Compound  Case  Theory  Remark  Result
bare Rh(111)  C atom (in C2H6ClSi; bonded to 3 H and Si; one of 2 alike) of reacted SiMe2Cl2 (split into C2H6ClSi (on Rh) and Cl (on Rh)), coverage 1.01 per nm²  RPBE ΔSCF on r²SCAN+rVV10 geometries  its lab check passed, but had no case like this; other products may be lower  E_B(C 1s) (E_F = 0, calibrated to one experimental line) 283.60 eV
gaseous trimethoxy(phenyl)silane (SiPh(OMe)3)  C atom (bonded to H and 2 C; C-C 1.39 Å; the higher in binding energy of 2 such), isolated molecule  RPBE ΔSCF on r²SCAN+rVV10 geometries  -  C 1s photoelectron peak position on a vacuum-referenced binding-energy scale calibrated with one experimental line 290.08 eV; C 1s BE shift from C with 4 bonded H neighbors in CH4 vapor -0.76 eV
a-SiO2 with CH3 bonded to surface Si at 4.1 groups/nm²  surface C atom (bonded to 3 H, and to C of the adsorbate; 1.7 Å below the adsorbate-free surface's top heavy atom) beside reacted acetic acid (turned into C3H7O2 (with CH3 from the slab, on Si)), coverage 0.69 per nm²  HSE06 ΔSCF on r²SCAN+rVV10 geometries  its lab check passed, but had no case like this; one small patch, and a learned potential made the glass; other products may be lower  carbon 1s ionisation energy referred to the adsorbate-free surface's vacuum level after calibration against a single measured line 289.37 eV
amorphous Al2O3 bearing 7.2 fluorine atoms per square nanometer  C atom (in C2H6Ga; bonded to 3 H and Ga; one of 2 alike) of reacted GaMe3 (split into C2H6Ga (on F) and CH3 (on Al)), coverage 0.90 per nm²  PBEsol ΔSCF on r²SCAN+rVV10 geometries  its lab check passed, but had no case like this; one small patch, and a learned potential made the glass; the surface is metastable, as it has a lower form; other products may be lower  carbon 1s ionisation energy referred to the adsorbate-free surface's vacuum level after calibration against a single measured line 290.94 eV
Si(100)-(2×1), with one H on each dimer atom  C atom (in C12H30HfN3; bonded to 3 H and C; one of 6 alike) of the adsorbed product of the step Si-H* + Hf(NEt2)4 → Si-Hf(NEt2)3* + HNEt2, coverage 0.85 per nm²  r²SCAN ΔSCF on r²SCAN+rVV10 geometries  its lab check passed, but had no case like this; the product may have lower forms  carbon 1s ionisation energy referred to the adsorbate-free surface's vacuum level after calibration against a single measured line 289.88 eV
pristine monoclinic HfO2(001)  C atom (bonded to H and 2 C; one of 3 alike) of intact adsorbed pyridine, coverage 0.95 per nm²  r²SCAN ΔSCF on r²SCAN+rVV10 geometries  its lab check passed, but had no case like this; the surface is metastable, as it has a lower form; a bond of the surface opens  carbon 1s ionisation energy referred to the adsorbate-free surface's vacuum level after calibration against a single measured line 291.14 eV
clean Mo(110)  C atom (in C10H9ClHf; bonded to H, 2 C and Hf; one of 7 alike) of reacted HfCp2Cl2 (split into C10H9ClHf (on Mo), H (on Mo) and Cl (on Mo)), coverage 0.89 per nm²  RPBE ΔSCF on r²SCAN+rVV10 geometries  its lab check passed, but had no case like this; other products may be lower  E_B(C 1s) (E_F = 0, calibrated to one experimental line) 284.97 eV
bare cubic TaN(100), distorted  C atom (bonded to 2 H, O and C) of intact adsorbed EtOH, coverage 0.65 per nm²  r²SCAN ΔSCF on r²SCAN+rVV10 geometries  its lab check passed, but had no case like this; the thin slab distorts; the surface is metastable, as it has a lower form; the slab is probably too thin, so it may be 0.4 eV off; the hole is probably overscreened in this small cell  E_B(C 1s) (E_F = 0, calibrated to one experimental line) 287.93 eV
bare RuAl (110) substrate  C atom (bonded to H and 2 C, and to 2 Ru of the surface) of intact adsorbed Ru(EtCp)2, coverage 1.00 per nm²  PBEsol ΔSCF on r²SCAN+rVV10 geometries  its lab check passed, but had no case like this; partly dissociated, with a bond stretched by over 18%; at best metastable, as a reacted form is lower  E_B(C 1s) (E_F = 0, calibrated to one experimental line) 284.75 eV
(0001) surface of β-Si3N4 with NH2 and NH coverages of 6.0 and 6.0 nm⁻²  C atom (in C5H13O2Si; bonded to 3 H and O; 3.2 Å above the adsorbate-free surface's top heavy atom) of the adsorbed product of the step N-H* + Si(nPr)(OMe)3 → N-Si(nPr)(OMe)2* + MeOH, coverage 0.67 per nm²  PBEsol ΔSCF on r²SCAN+rVV10 geometries  its lab check passed, but had no case like this; the product may have lower forms  carbon 1s ionisation energy referred to the adsorbate-free surface's vacuum level after calibration against a single measured line 291.10 eV
diamond(100)-(2×1), with one H on each dimer atom  surface C atom (bonded to 4 C; 1.8 Å below the surface's top heavy atom; one of 8 alike)  r²SCAN ΔSCF on r²SCAN+rVV10 geometries  -  C 1s photoelectron peak position on a vacuum-referenced binding-energy scale calibrated with one experimental line 287.98 eV
gaseous imidazole  C atom (bonded to H, C and N; the lower in binding energy of 2 such), isolated molecule  PBEsol ΔSCF on r²SCAN+rVV10 geometries  -  C 1s photoelectron peak position on a vacuum-referenced binding-energy scale calibrated with one experimental line 290.93 eV; C 1s BE shift from C with 4 bonded H neighbors in CH4 vapor 0.09 eV
gaseous tetramethylethylenediamine (tmeda)  C atom (bonded to 2 H, N and C; one of 2 alike), isolated molecule  RPBE ΔSCF on r²SCAN+rVV10 geometries  -  C 1s photoelectron peak position on a vacuum-referenced binding-energy scale calibrated with one experimental line 290.92 eV; C 1s BE shift from C with 4 bonded H neighbors in CH4 vapor 0.08 eV
bare Ru(0001)  C atom (in C10H9Ru; bonded to 2 C and Ru, and to 3 Ru of the surface) of the adsorbed product of the step RuCp2 → C10H9Ru* + H* (RuCp2 dissociates at a C-H bond of a ring), coverage 0.99 per nm²  r²SCAN ΔSCF on r²SCAN+rVV10 geometries  its lab check passed, but had no case like this; the product may have lower forms  E_B(C 1s) (E_F = 0, calibrated to one experimental line) 284.59 eV
gaseous (tert-butylimido)tris(ethylmethylamido)tantalum (Ta(NtBu)(NEtMe)3)  C atom (bonded to 3 H and C; C-C 1.53 Å; one of 3 alike), isolated molecule  PBEsol ΔSCF on r²SCAN+rVV10 geometries  its lab check passed, but lacked some of these elements  C 1s photoelectron peak position on a vacuum-referenced binding-energy scale calibrated with one experimental line 289.74 eV; C 1s BE shift from C with 4 bonded H neighbors in CH4 vapor -1.10 eV
gaseous N,N'-diisopropyl-N'',N''-dimethylguanidine (Hguan)  C atom (bonded to 3 H and C; C-C 1.53 Å; one of 2 alike), isolated molecule  r²SCAN ΔSCF on r²SCAN+rVV10 geometries  -  C 1s photoelectron peak position on a vacuum-referenced binding-energy scale calibrated with one experimental line 290.35 eV; C 1s BE shift from C with 4 bonded H neighbors in CH4 vapor -0.49 eV; initial-state contribution to the C 1s core-level shift relative to C bonded to 4 H in gas-phase CH4 0.33 eV; C 1s core-level shift minus its initial-state part, relative to C bonded to 4 H in gas-phase CH4 -0.82 eV